Calculated properties

Within DFT-LDA, intermetallic HfZr2 [#191] is found to have a density of states within about 0.2 eV of the Fermi level of 0.827 states/eV per atom and a mean Fermi velocity of 3.561 10⁵ m/s.

Within DFT (PBEsol), the (100) surface of CaCuAl [Pnma] (10.5 Å film) is found to have a density of states within about 0.2 eV of the Fermi level of 0.513 states/eV per atom.

Within HSEsol, the (010) surface of KRuPb2O6 [P21/c] (12.5 Å film) is found to have a density of states within about 0.2 eV of the Fermi level of 0.113 states/eV per atom, a spin polarisation near the Fermi level of -21.46 % and a largest spin moment on one atom of 1.409 μB.

The (100) surface of HfZrTi2As2 [I4mm] (5.6 Å film) was studied in DFT (PBEsol), where its density of states within about 0.2 eV of the Fermi level equals 1.449 states/eV per atom.